Computed values

PET-OMat-S+D3(BJ) (machine-learned potential) predicts that a two-dimensional crystal of InSe in R3m (2 layers) has a cleavage energy E_cl of 0.3 J/m^2. r2SCAN+rVV10 predicts that a two-dimensional crystal of 2H graphite (C) (4 layers) has a cleavage energy E_cl of 0.4 J/m^2. PET-OMat-S+D3(BJ) (machine-learned potential) gives a sheet of HfSSe in P3m1 (4 layers) a cleavage energy E_cl of 0.4 J/m^2.